DFT results

According to r2SCAN meta-GGA, 151Eu Mössbauer spectroscopy of Eu₃Rh₈B₆ (No. 69) has an average isomer shift relative to EuF₃ of -6.0 mm/s.
According to r2SCAN meta-GGA, 151Eu Mössbauer spectroscopy of LiEu₃O₄ (No. 62) has an average isomer shift relative to EuF₃ of -7.1 mm/s.
According to r2SCAN meta-GGA, the 151Eu Mössbauer spectrum of Eu5V3O7S6 (Pmmn) has an average isomer shift relative to EuF₃ of -3.3 mm/s.
At the r2SCAN meta-GGA level, 151Eu Mössbauer spectroscopy of Eu₃SiO₆ (No. 36) shows an average isomer shift relative to EuF₃ of -3.0 mm/s.
At the r2SCAN meta-GGA level, the 151Eu Mössbauer spectrum of Eu2B5O9Br (Pnn2) shows an average isomer shift relative to EuF₃ of -14.6 mm/s.